First-principles data

When libethenite-type zinc hydroxide phosphate is calculated with r²SCAN, the maximum Pockels coefficient r_max is 0.00 pm/V, the maximum n³r is 0.00 pm/V and the maximum electro-optic figure of merit n³r/ε (ε along the field) is 0.00 pm/V.

When tetragonal MnAs2O4 (space group P4_2/mbc) (at T = 600 K) is calculated with r2SCAN+U, the median MFP of heat-carrying phonons is 10 nm, the median group velocity of heat-carrying phonons is 2.4 km s⁻¹ and the median lifetime of heat-carrying phonons is 3.7 ps.

When orthorhombic Cu3VTe2S2 (space group Cmm2) is calculated with r²SCAN, the electron Fröhlich coupling constant is 0.187, the polaronic binding energy of a conduction electron is 5.0 meV, the effective mass of the electron polaron is 1.5 m_0, the Frohlich coupling strength for holes is 0.106, the E_bind of the hole polaron is 2.8 meV and the m* (hole polaron) is 0.48 m_0.

We ran r2SCAN+U on trigonal MnSnTeO6 (space group P321) and found that its vibrational free energy F_vib at T = 50 K is 71 meV atom⁻¹, its vibrational free energy F_vib at T = 100 K is 70 meV atom⁻¹, its vibrational free energy F_vib at T = 200 K is 62 meV atom⁻¹, its vibrational free energy F_vib at T = 298 K is 47 meV atom⁻¹, its vibrational free energy F_vib at T = 600 K is -33 meV atom⁻¹ and its vibrational free energy F_vib at T = 1000 K is -195 meV atom⁻¹.